Calculated properties

formula; symmetry; case; theory; result
ordered PbS0.25Se0.5Te0.25; No. 160; +1% (0001) biaxial strain; LAK; average electron effective mass 0.18 m₀
Bi2SbS3; No. 164; -; LDA; cell volume per atom 23.0 Å³/atom